Calculated properties

| Formula | Symmetry | Method | Remark | Result |
|---|---|---|---|---|
| Ba3CaSr2Te6 | C2/m | r²SCAN+SOC | - | Seebeck coefficient α (undoped, direction of maximum σ, T = 900 K) -309 μV/K; intrinsic Seebeck coefficient along the second most conductive axis at 900 K -301 μV/K; intrinsic S at T = 900 K along the principal axis with the smallest σ -292 μV/K |
| AsBi2S2 | C2/m | r²SCAN+SOC | The undoped crystal's own electrons and holes change the coefficient by 10 μV/K or more up to 10¹⁹ per cm³ at 300 K, up to 10¹⁹ at 600 K and up to 10²⁰ at 900 K, and the second set's often at heavier doping and lower temperature too. Those values, of which some even have their sign reversed, hang on the gap, and on giving electrons and holes the same relaxation time. r2SCAN usually makes a gap too narrow. HSE06 gives these bands a gap of 0.12 eV | intrinsic S at T = 300 K along the principal axis with the smallest σ 17 μV/K; intrinsic S at T = 600 K along the principal axis with the smallest σ -9 μV/K; intrinsic S at T = 900 K along the principal axis with the smallest σ -24 μV/K |